Computed values

Nb$_4$N$_3$ (I4/mmm), niobium-site copper, most favorable crystallographically distinct site | PBEsol on r²SCAN geometries (remark: not checked against measurements) | solution energy of Cu relative to bulk Cu and bulk Nb: 2.69 eV
Ta (tantalum metal) (Im$\bar{3}$m), vacancy-trapped chlorine, vacancy creation plus Cl insertion beside 5 Ta, HCl dissociating to supply Cl and give off H$_2$ | PBEsol on rescaled r²SCAN geometries (remark: not checked against measurements) | dissolution energy neglecting zero-point vibrations: 2.39 eV | solution energy with zero-point vibrational energy (ZPVE) evaluated at the r2SCAN level: 2.38 eV
organosilicate glass (SiCOH) with one methyl group to each Si (modelled as Si22C22O33H66), one Ar atom, at one cell's lowest site, centred 2.22 Å from the nearest atom of the undisturbed glass, closest contact Ar to H 2.74 Å | r²SCAN+rVV10 (remark: not checked against measurements; the glass is a bond-switching model) | E$_{sol}$ (vs. free gas, < 0 if bound): -0.15 eV | ZPE correction to the solution energy: 0.01 eV
amorphous Al$_3$O$_3$N with one added Mg atom, q = +2, midgap Fermi level, mean over the most stable site in each supercell | DFT-r2SCAN (remark: not checked against measurements; a learned potential made the glass; the glass settled further in some cells) | formation energy with μ_Mg = E(bulk Mg): -1.12 eV | E$_{sol}$ (ref. free Mg atom): -2.83 eV
hydrogenated amorphous SiC with 42 atomic percent hydrogen (simulated as Si$_{40}$C$_{44}$H$_{60}$), one HF molecule, lowest-energy interstitial site of one cell, centre 2.22 Å from the nearest pristine host atom, shortest nonbonded contact H···H 1.45 Å | r²SCAN on r²SCAN+rVV10 geometries (remark: not checked against measurements; the glass is a bond-switching model) | E$_{sol}$ (vs. free gas, < 0 if bound): -0.21 eV
an extra Ta atom in amorphous Ta4N, relaxed from the largest voids, mean over sites | PBEsol on r²SCAN geometries (remark: not checked against measurements; a learned potential made the glass) | formation energy with μ_Ta = E(bulk Ta): 0.13 eV
Pd (palladium) (Fm$\bar{3}$m), hydrogen interstitial, H at its most stable position, relative to H$_2$ gas | PBEsol on rescaled r²SCAN geometries (remark: run without spin, though r2SCAN would give the crystal moments) | dissolution energy neglecting zero-point vibrations: -0.34 eV | solution energy with zero-point vibrational energy (ZPVE) evaluated at the r2SCAN level: -0.42 eV
an extra Al atom in organosilicate glass (SiCOH) with CH2 as a quarter of its bridges, charge +1, Fermi level at mid-gap, mean over cells' lowest sites | r²SCAN+rVV10 on r²SCAN geometries (remark: not checked against measurements; the glass is a bond-switching model) | formation energy with μ_Al = E(bulk Al): 0.81 eV | E$_{sol}$ (ref. free Al atom): -2.92 eV